Computed values

crystal, space group, theory, theoretical band gap [eV]
Al5GaPAs2Sb3, Cm, HSE06, 1.4